Task: estimate the DFT-r2SCAN result for a Cd-for-Bi substitution in Zr6PdBi2 intermetallic in P31m (1 in 6).
Answer: a-axis lattice constant 8.011 Å, unit-cell parameter c 3.663 Å, mean distance between the dopant and its 9 nearest neighbours 3.051 Å and relative change in mean atomic volume -0.550 %